When V3RbCl12 (space group P-3) is calculated with r²SCAN+U+rVV10, the magnetization is 0.093 T and the spin polarization at the Fermi level is 100 %.

We ran r2SCAN on Co8Nb3Hf (space group R3m) and found that its magnetization is 0.86 T and its spin polarization at the Fermi level is 16 %.

We ran r²SCAN+rVV10 on Eu2SAt2 (space group R-3m) and found that its magnetization is 0.91 T and its spin polarization at the Fermi level is 100 %.

We ran r²SCAN+U on PaMnBeO5 (space group C2/c) and found that its magnetization is 0.53 T.

We ran r2SCAN on V5MnRu4 (space group P4/mmm) and found that its magnetization is 0.23 T and its spin polarization at the Fermi level is 58 %.

When MgNiRh4In2 (space group P4/mmm) is calculated with r2SCAN, the magnetization is 0.22 T and the spin polarization at the Fermi level is -45 %.

When Rb3La2PuTe6 (space group C2/m) is calculated with r²SCAN+rVV10, the magnetization is 0.12 T.

We ran r2SCAN on GaFe14Cr (space group Cmmm) and found that its magnetization is 2.04 T and its spin polarization at the Fermi level is -38 %.

When Ga5La10Br4 (space group I4/mcm) is calculated with r²SCAN+rVV10, the magnetization is 0.005 T and the spin polarization at the Fermi level is 10 %.

When CrCaKBr6 (space group P-31c) is calculated with r²SCAN+U+rVV10, the magnetization is 0.12 T.

We ran r²SCAN+rVV10 on C26H22Cu3N8O10 (space group P-1) and found that its magnetization is 0.018 T.

When Pt12PdCo3 (space group P4/mmm) is calculated with r2SCAN, the magnetization is 0.48 T and the spin polarization at the Fermi level is -3 %.